Computed values

Co at the Σ27 (115) symmetric tilt grain boundary (tilt axis [1-10]) in fcc Cu, 1 solute atom per 1.00 nm² by RPBE (remark: only its sign in r2SCAN was checked against measurements) → effect of solute on work of separation, per solute atom, Rice-Wang (positive = cohesion-enhancing, negative = embrittling), ground-state solute site on either fracture surface -0.08 eV
H at the Σ5 (310)[001] symmetric tilt grain boundary in bcc Mo, one solute atom per 0.78 nm² by r2SCAN (remark: only its sign was checked against measurements) → effect of solute on work of separation, per solute atom, Rice-Wang (positive = cohesion-enhancing, negative = embrittling), ground-state solute site on either fracture surface -0.61 eV, ΔW_sep per unit area with the solute on its preferred fracture surface, at the most stable site -0.12 J/m2
hcp-Ru STGB (20-21)[1-210] with C solute, 1 solute atom per 0.72 nm² by r2SCAN (remark: only its sign was checked against measurements; the host has moments that may be an artifact) → effect of solute on work of separation, per solute atom, Rice-Wang (positive = cohesion-enhancing, negative = embrittling), ground-state solute site on either fracture surface -0.89 eV, ΔW_sep per unit area with the solute on its preferred fracture surface, at the most stable site -0.20 J/m2